{"formula": "Rb2AuBr3Cl", "sg": "Amm2", "xc": "r2SCAN+rVV10", "volume [Å³ per atom]": 34.8}